Computed values

PdPt4Ni3 (space group I4/mmm), +1.5% biaxial strain in the (110) plane by PBEsol -> density of states within about 0.2 eV of the Fermi level 1.526 states/eV per atom, spin polarisation near the Fermi level -37.31 %, largest spin moment on one atom 0.760 μB, energy relative to the unstrained cell 7.141 meV/atom, mean in-plane stress, positive in tension 5.758 GPa